When Zn-site Rh in ordered Mg0.25Zn0.75Se (P-43m) (alloy with an ordered atomic arrangement) is calculated with DD-RSH-CAM, the minimum Rh–Se interatomic distance in charge state -1 is 2.52 Å and the Δr(Rh) from the lattice site, q = -1 is 0.29 Å.